Ni3PdAg [C2/c]; PBEsol (remark: doubtful: it relaxed to a cell whose proportions differ from the given one's by over 8%); mixing energy relative to Pd4Ag and Ni4Ag in the Immm structure: 37.88 meV/atom; isotropic Poisson ratio (VRH): 0.341; polycrystalline longitudinal sound velocity: 5.167 km s⁻¹; S-wave velocity of the polycrystalline material: 2.537 km s⁻¹; Debye temperature from elastic constants: 365.0 K